formula & system & theory & remark & transition level above valence band of In0.5Ga0.5As (+1/-1) [eV] \\
\hline
vacancy on an O site with F incorporated, near the interface of Al$_{2}$O$_{3}$ on In$_{0.5}$Ga$_{0.5}$As(001) with As termination & 1.8 Å deep in a-Al$_{2}$O$_{3}$ from interface 1 (top As-terminated (001) surface of In$_{0.5}$Ga$_{0.5}$As) & TASK & one site in one model; the same calculation in HSE06 missed its lab check & 0.50 \\